EuAuSb [P6₃/mmc] by RPBE -> formation energy -0.86 eV/atom